Simulation summary

GeSi3 in P-4m2, F on Ge's site, an ordered alloy / r2SCAN with HSE06 band edges (remark: a charge may not be stable; this method missed its lab check) / lowest stable defect charge state: -1 e
FeSi-type RuSi in P2_13, #198, substitutional tin on the silicon site / DD-RSH-CAM (remark: a charge may not be stable; a further charge may be stable; this method missed its lab check) / lowest stable defect charge state: -1 e
ZB InP, substitutional niobium on the indium site / HSE / lowest stable defect charge state: 0.00 e
rutile SnO2 in P42/mnm, Sc on Sn's site / DD-RSH-CAM (remark: a lower state may be missing; a further charge may be stable; this method missed its lab check) / lowest stable defect charge state: -1 e